{"compound": "bromellite (BeO)", "system": "boron-for-beryllium substitution adjacent to a beryllium-site vacancy", "method": "r2SCAN", "metastable ε(-1/-2) − E_v [eV]": 8.12, "metastable ε(-2/-3) − E_v [eV]": 6.95, "metastable ε(-3/-4) − E_v [eV]": 8.64}
{"compound": "SrAs2O6", "space_group": "No. 162", "system": "self-trapped electron polaron", "method": "r2SCAN", "polaron binding energy [eV]": 0.39, "level position below the CBM [eV]": 2.08, "energy cost of the lattice distortion [eV]": 1.69, "hopping barrier [eV]": 0.39}